When CdIrAsO6 [P-31c, No. 163] is calculated with HSE06 hybrid DFT, the computed least direct gap is 1.17 eV. We ran r2SCAN shifted to the HSE06 gap on potassium magnesium aluminum fluoride (KMg2AlF8) [C2/m, No. 12] and found that its refractive index at 589 nm (nearly perpendicular to the bc plane) is 1.35, its refractive index at 589 nm (along b) is 1.36 and its refractive index at 589 nm (at 5° from c) is 1.36. We ran r2SCAN meta-GGA on FeBON [P4/nmm] and found that its field gradient Vzz (Fe) is -6.06 ×10²¹ V/m², its field gradient's asymmetry (Fe) is 0.00, its field gradient Vzz (B) is -1.66 ×10²¹ V/m², its field gradient's asymmetry (B) is 0.00, its quadrupole coupling size (B) is 1.63 MHz and its highest NQR line (B) is 0.815 MHz. We ran r2SCAN+rVV10 on Li2In2Te3Se [C2, No. 5] and found that its elastic constant (C11) is 50.4 GPa, its elastic constant (C12) is 24.8 GPa, its elastic constant (C13) is 18.4 GPa, its elastic constant (C22) is 39.5 GPa, its elastic constant (C23) is 23.5 GPa and its elastic constant (C33) is 44.6 GPa. When Pb4Bi2S7 [R-3m] is calculated with HSE06 hybrid DFT, the computed band gap is 1.01 eV. We ran r2SCAN meta-GGA on monoclinic Ta6S and found that its elastic constant (C11) is 320 GPa, its elastic constant (C12) is 166 GPa, its elastic constant (C13) is 156 GPa, its elastic constant (C22) is 272 GPa, its elastic constant (C23) is 137 GPa and its elastic constant (C33) is 340 GPa. We ran r2SCAN meta-GGA on La2InSbO7 [Imma, No. 74] and found that its electron density of states mass is 0.39 m_e, its effective density of conduction states at 300 K is 6.1e+18 per cm³, its distance to the next conduction band is 1.80 eV, its hole mass is 1.2 m_e, its hole density of states mass is 1.4 m_e and its effective density of valence states at 300 K is 4.3e+19 per cm³. We ran r2SCAN meta-GGA on zinc platinum fluoride (ZnPtF6) [P-31c, No. 163] and found that its bulk modulus is 52 GPa. We ran r2SCAN meta-GGA on calcium bismuth platinum oxide (Ca2BiPtO6) [P21/c, No. 14] and found that its states at the Fermi level is 0.075 per eV per atom. We ran r2SCAN meta-GGA on CaAg11Al [C2/m] and found that its nearest neighbours (Ag–Al) is 2.66 Å, its nearest neighbours (Ag–Ag) is 2.70 Å and its nearest neighbours (Ca–Ag) is 3.34 Å. When bismuth iron titanium oxide (Bi2FeTiO6) [C2/c, No. 15] is calculated with r2SCAN+U, the electron density of states mass is 1.4 m_e, the effective density of conduction states at 300 K is 4.2e+19 per cm³, the distance to the next conduction band of its spin is 0.21 eV, the hole mass is 21 m_e, the hole density of states mass is 16 m_e and the effective density of valence states at 300 K is 1.6e+21 per cm³. We ran HSE06 hybrid DFT on silver manganese iodide (AgMn3I8) [C2/m, No. 12] and found that its computed band gap is 0.00 eV. We ran HSE06 hybrid DFT on potassium vanadium bromide (K6VBr8) [Fm-3m, No. 225] and found that its sizes of the largest moments within atomic spheres (V) is 2.64 μB. We ran r2SCAN meta-GGA on the Co-Pd-Al compound CoPd3Al6 [P3m1, No. 156] and found that its reflectance (450 nm) is 43 %, its reflectance (550 nm) is 46 %, its reflectance (633 nm) is 47 % and its reflectance (650 nm) is 47 %. We ran r2SCAN meta-GGA on the Sc-Ru-Ga compound Sc2RuGa8 [P4/mmm, No. 123] and found that its bulk modulus is 95 GPa. When copper titanium sulfide (Cu2TiS4) [Imma, No. 74] is calculated with r2SCAN meta-GGA, the plasma frequency is 1.10 eV, the rms Fermi velocity is 2.15 ×10⁵ m/s, the resistivity times mean free path is 94.1 ×10⁻¹⁶ Ω m², the lowest plasma frequency is 0.72 eV, the highest plasma frequency is 1.48 eV and the resistivity times mean free path along best axis is 55.9 ×10⁻¹⁶ Ω m². When rubidium sodium titanium oxide (Rb3NaTiO4) [P21/c, No. 14] is calculated with r2SCAN meta-GGA, the mean electron effective mass is 0.58 electron masses. When SrSb2F12 [P-1] is calculated with r2SCAN+rVV10, the mean electron effective mass is 0.77 electron masses. When yttrium platinum germanide (Y3Pt2Ge3) [Cmcm, No. 63] is calculated with r2SCAN meta-GGA, the interband ε2 (3 eV) is 12 and the interband ε2 (5 eV) is 9.2. When lithium tin chloride (LiSn3Cl7) [C2221, No. 20] is calculated with r2SCAN+rVV10, the field gradient Vzz (Li) is 0.027 ×10²¹ V/m², the field gradient's asymmetry (Li) is 0.83, the quadrupole coupling size (Li) is 0.026 MHz and the highest NQR line (Li) is 0.014 MHz. When Cu2MnGeTe4 [I-42m, No. 121] is calculated with r2SCAN+rVV10, the distance to the next valence band of its spin is 0.01 eV. When rubidium holmium bismuth selenide (Rb2HoBiSe4) [P2/m, No. 10] is calculated with r2SCAN+rVV10, the formation energy is -1.48 eV per atom. When the Cu-Au-Zn compound CuAuZn4 [C2/m, No. 12] is calculated with r2SCAN meta-GGA, the interband ε2 (0.5 eV) is 86, the interband ε2 (0.75 eV) is 40, the interband ε2 (1 eV) is 29, the interband ε2 (1.25 eV) is 23, the interband ε2 (1.5 eV) is 21 and the interband ε2 (2 eV) is 10. When titanium cobalt arsenide (TiCo6As4) [P-6m2, No. 187] is calculated with r2SCAN meta-GGA, the field gradient Vzz (Ti) is -0.27 ×10²¹ V/m², the field gradient's asymmetry (Ti) is 0.00, the quadrupole coupling size (Ti) is 1.63 MHz and the highest NQR line (Ti) is 0.349 MHz. We ran HSE06 hybrid DFT on sodium beryllium hydride (NaBeH3) [P21/c, No. 14] and found that its computed least direct gap is 5.95 eV and its computed band gap with spin-orbit coupling is 5.89 eV. We ran r2SCAN+rVV10 shifted to the HSE06 gap on Sc2TeS2 [Immm, No. 71] and found that its computed onset above band gap is 0.59 eV, its onset of direct absorption at 10 per μm is 2.27 eV, its direct absorption at 589 nm is 0.63 per μm and its efficiency of an ideal solar cell 0.5 μm thick by direct absorption is 13.6 %. When lutetium hafnium fluoride (LuHfF7) [P21, No. 4] is calculated with r2SCAN meta-GGA, the formation energy is -4.21 eV per atom. When scandium zirconium silicide (Sc3Zr2Si3) [P63/mcm, No. 193] is calculated with r2SCAN meta-GGA, the interband ε2 (3 eV) is 12 and the interband ε2 (5 eV) is 11. We ran r2SCAN meta-GGA on PbBi2Nb2O9 [Cmc21] and found that its gap slope with pressure is -101 meV/GPa, its computed gap slope with log volume is 6.56 eV and its hydrostatic bulk modulus is 64.9 GPa. When Fr2CrI6 [Fm-3m] is calculated with HSE06 hybrid DFT, the sizes of the largest moments within atomic spheres (Cr) is 3.19 μB. When LiMnInBr4 [P21/m] is calculated with r2SCAN+U+rVV10, the energy above hull is 83 meV/atom and the density is 4.04 g/cm³. We ran r2SCAN+rVV10 on Rb4AuBrCl2 [I4/mmm, No. 139] and found that its energy above hull is 45 meV/atom, its cohesive energy is 3.06 eV/atom, its density is 3.80 g/cm³ and its formation energy with spin-orbit coupling is -1.639 eV/atom.